## CoCuGe2 in Pmn2_1
PBEsol results
remark: doubtful: it includes the strain energy of another functional's geometry
formation energy: -0.10 eV per atom